Computed values

compound	symmetry	method	volume [Å³ per atom]
Ag2RhGa	P4/mmm	r²SCAN	15.5
K₂InPuBr₆	P2₁/c	r²SCAN+U	37.0
RbVBP₂O₈(OH)	P2₁/c	r²SCAN+U	12.4
HfMn₃B₂	P6/mmm	r²SCAN	11.2